First-principles data

Task: estimate the HSE result for the (010) surface of CdZn4Se4Te (space group Imm2) (6.2 Å film).
Answer: electron affinity 3.54 eV

Q: What does PET-OMat-S (machine-learned potential) give for a neutral Al-on-Zn antisite in orthorhombic ZnCrAlS4 (space group Imma) (28-site supercell, all Δμ = 0 relative to the elemental phases)?
A: The defect formation energy is -0.35 eV.

Task: estimate the TM result for the monoclinic Ca2N2S (010) surface (space group C2/c) (d_slab = 7.7 Å).
Answer: density of states within about 0.2 eV of the Fermi level 0.492 states/eV per atom

Task: estimate the r²SCAN result for CuAg3Bi2O8 (space group P-1).
Answer: energy of formation -0.64 eV per atom